Simulation summary

rSCAN predicts that Al1 Co2 Ga2 (P-3m1, trigonal) has an average DOS within approximately ±0.2 eV of the Fermi level of 0.774 states/eV per atom.

vdW-DF-cx gives SrCuO2 (Cmcm) (+3.6% shear strain between [010] and [001]) an average DOS within approximately ±0.2 eV of the Fermi level of 0.174 states/eV per atom, a strain-induced change in total energy of 4.329 meV atom⁻¹ and a τ of 2.702 GPa.

N12 predicts that Hf1 Pb1 (Cmcm, orthorhombic) has an average DOS within approximately ±0.2 eV of the Fermi level of 0.607 states/eV per atom and a ⟨v_F⟩ of 3.621 10⁵ m/s.

r²SCAN+rVV10 gives Cu2Sb-type MnAlGe (P4/nmm, tetragonal) ([001] axis strained uniaxially by -2%) an average DOS within approximately ±0.2 eV of the Fermi level of 0.322 states/eV per atom, a spin polarization around the Fermi energy of 43.65 %, a maximum local spin moment of 2.535 μB, a strain-induced change in total energy of 4.574 meV atom⁻¹ and a stress along the uniaxial loading direction (positive for tension) of -5.095 GPa. When unstrained MnAlGe (Cu2Sb type, P4/nmm) is measured, the ordered moment is 1.7 μB (for Mn, M(I) site).